DFT results

compound	symmetry	system	method	remark	result
3-layer stack of BN in Ab Bc Cb stacking	-	sites lettered from the bottom, anions in capitals	rev-vdW-DF2	not checked against measurements; this method probably binds layers somewhat too strongly	layer-layer binding energy per vdW interface 20.72 meV/Å²
Al(CH<sub>3</sub>CH(CH<sub>2</sub>)CH<sub>3</sub>)2Cl on Al-terminated NiAl(100)	-	-	detailed balance with unit sticking on optB88-vdW//rev-vdW-DF2	the same calculation in rev-vdW-DF2 missed its lab check on binding energies	log10(k<sub>des</sub>/s⁻¹) at 200 °C -7.1; log10(k<sub>des</sub>/s⁻¹) at 300 °C -2.6; log10(k<sub>des</sub>/s⁻¹) at 400 °C 0.5
NH<sub>3</sub>* + F* → NH<sub>2</sub>* + HF* on Ir(211) predosed to 12.8 F per nm²	-	1.09 nm² cell	optB88-vdW//rev-vdW-DF2	the same calculation in rev-vdW-DF2 missed its lab check on clean surfaces' barriers; the layer rearranges into a higher form than its reference, and a lower one may exist; an adsorbed state may be short-lived	E<sub>TS</sub> − E(separately adsorbed products) 0.71 eV
monoclinic HfO2	P21/c	Fe on Hf's site, charge -2, 4 unpaired electrons, no free-carrier scattering, 1e20 defects/cm³, axes a < b < c	r²SCAN + T-matrix and Boltzmann transport	this method missed its lab check on dopants that give free carriers; the defect's scattering is probably a little low; leaves out scattering by the defect's spin or reorientation; the host's anharmonic force constants fit less well than usual	lattice thermal conductivity along the a axis at 300 K 11.3 W/(m K); phonon thermal conductivity in the b direction at 300 K 12.5 W/(m K); κ<sub>lat</sub> normal to the ab plane at 300 K 9.75 W/(m K)